Simulation summary

With r2SCAN meta-GGA, we obtain for a Ga atom (neighbours O at 1.85, 1.87 and 1.89 Å; H at 1.63 Å; nearest metal Ga at 2.81 Å; 1.63 Å from the defect) at an O vacancy holding one H (charge +1; as H on metal; the missing O was bonded to 1 Ga and 2 Zn; nearest metals Ga at 1.8 Å, Zn at 2.1 Å, Zn at 2.8 Å, In at 3.1 Å and Ga at 3.7 Å) in low-density amorphous InGaZnO4 (4.75 g/cm³) (remark: not checked against measurements; a learned potential made the glass; without the cell's charged background, about 0.2 eV higher per unit of positive charge; with the core hole its sign may differ) a Ga 1s BE shift (initial state only) vs. mean Ga BE of the defect-free film of 1.10 eV and a defect-induced initial-state shift in the Ga 1s binding energy of the same atom of 0.71 eV. Calculations on a Ga atom (bonded to 5 O; 2.89 Å from the defect) at interstitial H (charge +1; as a hydroxyl; nearest metals Ga at 2.5 Å, Ga at 2.5 Å, In at 2.6 Å, Ga at 2.9 Å and Ga at 3.3 Å) in amorphous phase of In-Ga-Zn-O with 1:2:1 cation stoichiometry with r2SCAN meta-GGA (remark: not checked against measurements; a learned potential made the glass; without the cell's charged background, about 0.2 eV higher per unit of positive charge; with the core hole its sign may differ) yield a Ga 1s BE shift (initial state only) vs. mean Ga BE of the defect-free film of 0.01 eV and a defect-induced initial-state shift in the Ga 1s binding energy of the same atom of 0.30 eV.